DFT results

Compound & Symmetry & Functional & Result \\
\hline
Ti2NiP5 & Pnma & r2SCAN meta-GGA & resistivity times mean free path along worst axis 76.4 ×10⁻¹⁶ Ω m² \\
BaSrAs4 & Pm & r2SCAN+rVV10 & resistivity times mean free path along worst axis 506 ×10⁻¹⁶ Ω m² \\
Ta2WZn & P4/mmm & r2SCAN meta-GGA & resistivity times mean free path along worst axis 25.1 ×10⁻¹⁶ Ω m² \\
LuFe$_{4}$Al$_{8}$ & I4/mmm & r2SCAN meta-GGA & resistivity times mean free path along worst axis 26.6 ×10⁻¹⁶ Ω m²; spin polarisation of current 15 % \\
CaCoGa$_{4}$ & Pmma & r2SCAN meta-GGA & resistivity times mean free path along worst axis 30.1 ×10⁻¹⁶ Ω m² \\
La$_{3}$Cu$_{2}$Sn$_{2}$ & Immm & r2SCAN meta-GGA & resistivity times mean free path along worst axis 74.4 ×10⁻¹⁶ Ω m²; spin polarisation of current 48 % \\
Ca$_{4}$Cu$_{5}$P$_{6}$ & Cmcm & r2SCAN meta-GGA & resistivity times mean free path along worst axis 76.1 ×10⁻¹⁶ Ω m² \\
Ba$_{8}$MgGa$_{2}$ & Imm2 & r2SCAN meta-GGA & resistivity times mean free path along worst axis 95.6 ×10⁻¹⁶ Ω m²; spin polarisation of current 52 % \\